{"compound": "ZnInAsTe", "space_group": "No. 160", "method": "r2SCAN", "hole conductivity effective mass (directional harmonic mean) [m0]": 0.440}
{"compound": "Al3InP2Sb2", "space_group": "No. 8", "method": "r²SCAN+SOC", "remark": "doubtful", "hole conductivity effective mass (directional harmonic mean) [m0]": 0.234}
{"compound": "Zn3S2Te", "space_group": "P3m1", "method": "WC", "remark": "doubtful: the gap is so narrow that the bands may be inverted", "hole conductivity effective mass (directional harmonic mean) [m0]": 0.202}
{"compound": "CsCuS", "space_group": "No. 63", "method": "PBEsol", "remark": "doubtful", "hole conductivity effective mass (directional harmonic mean) [m0]": 0.515}
{"compound": "K2Na2SeTe", "space_group": "No. 99", "method": "MS-PBEl", "remark": "doubtful", "hole conductivity effective mass (directional harmonic mean) [m0]": 0.945}
{"compound": "Cd2MgSTe2", "space_group": "P3m1", "method": "MS-PBEl", "hole conductivity effective mass (directional harmonic mean) [m0]": 0.294}
{"compound": "Ag2GaAlS4", "space_group": "No. 82", "method": "PBEsol+D3", "hole conductivity effective mass (directional harmonic mean) [m0]": 0.546}
{"compound": "SrCaAuAs", "space_group": "No. 216", "method": "PBEsol", "hole conductivity effective mass (directional harmonic mean) [m0]": 0.120, "G_VRH [GPa]": 28.63, "E_VRH [GPa]": 72.65, "elastic stiffness coefficient c11 [GPa]": 111.2, "elastic stiffness coefficient c12 [GPa]": 22.99}
{"compound": "Zn2HfSnO6", "space_group": "No. 146", "method": "r²SCAN-L", "remark": "doubtful", "hole conductivity effective mass (directional harmonic mean) [m0]": 2.276}
{"compound": "Mg2CdZnTe4", "space_group": "No. 25", "method": "TASK", "hole conductivity effective mass (directional harmonic mean) [m0]": 0.406}
{"compound": "Li2SnSe3", "space_group": "No. 44", "method": "r2SCAN", "hole conductivity effective mass (directional harmonic mean) [m0]": 1.130}
{"compound": "Sc2CaSnO6", "space_group": "R3", "method": "r2SCAN", "hole conductivity effective mass (directional harmonic mean) [m0]": 2.681}
{"compound": "Hf2PtS3Se3", "space_group": "No. 156", "method": "vdW-DF-C09", "hole conductivity effective mass (directional harmonic mean) [m0]": 0.269}
{"compound": "YCs2BiSeS3", "space_group": "No. 6", "method": "PBEsol", "hole conductivity effective mass (directional harmonic mean) [m0]": 0.456, "G_VRH [GPa]": 23.64, "E_VRH [GPa]": 59.59, "Voigt-Reuss-Hill Poisson ratio ν_VRH": 0.260, "v_L (polycrystal) [km s⁻¹]": 3.756}
{"compound": "SrSnF6", "space_group": "No. 225", "method": "r2SCAN", "remark": "doubtful", "hole conductivity effective mass (directional harmonic mean) [m0]": 6.066}
{"compound": "SnZn4Se5", "space_group": "No. 44", "method": "r2SCAN", "hole conductivity effective mass (directional harmonic mean) [m0]": 1.313}
{"compound": "BeCdZn2Se4", "space_group": "No. 160", "method": "MGGAC", "hole conductivity effective mass (directional harmonic mean) [m0]": 0.506}
{"compound": "CsIrTe2", "space_group": "No. 164", "method": "r2SCAN", "remark": "doubtful: two programs disagree under PBEsol", "hole conductivity effective mass (directional harmonic mean) [m0]": 1.202}
{"compound": "YCuSnSe2S", "space_group": "No. 9", "method": "BEEF-vdW", "hole conductivity effective mass (directional harmonic mean) [m0]": 1.360, "formation energy referenced to the Ama2 phases of YCuSnS3 and YCuSnSe3 [meV per atom]": 2.120}
{"compound": "BaO4IBr", "space_group": "No. 41", "method": "SOGGA", "hole conductivity effective mass (directional harmonic mean) [m0]": 1.450}
{"compound": "Ba4Au2AsP", "space_group": "No. 10", "method": "r²SCAN+D3(BJ)-ATM", "remark": "doubtful", "hole conductivity effective mass (directional harmonic mean) [m0]": 1.029}
{"compound": "SnSiGe3O9", "space_group": "No. 5", "method": "HISS", "remark": "doubtful", "hole conductivity effective mass (directional harmonic mean) [m0]": 2.683}
{"compound": "Cs3RbTeHI", "space_group": "No. 107", "method": "r2SCAN", "remark": "doubtful", "hole conductivity effective mass (directional harmonic mean) [m0]": 1.681}
{"compound": "Sr2Bi2S5", "space_group": "No. 12", "method": "r2SCAN", "remark": "doubtful", "hole conductivity effective mass (directional harmonic mean) [m0]": 0.349}